Calculations on an N vacancy near the interface of SiO2 on GaN(1-100) (1.8 Å into the GaN from interface 2, at a site bonded to 4 Ga) with r2SCAN (remark: one site in one model; one charge is only metastable; the defect moves or rebonds away from this site; the same calculation in HSE06 missed its lab check) yield a transition level above valence band of GaN (+1/0) of 3.54 eV and a transition level above valence band of GaN (+1/-1) of 3.05 eV.
With HISS, we obtain for V_O defect in the interface region of Al2O3 on GaN(0001) (amorphous Al2O3 on GaN(000-1) (N face), interface no. 2, 2.9 Å from the interface into the Al2O3, site with 3 Al nearest neighbours) (remark: one site in one model; a metastable level in HSE06; the same calculation in HSE06 missed its lab check) a transition level above valence band of GaN (+1/0) of 1.74 eV.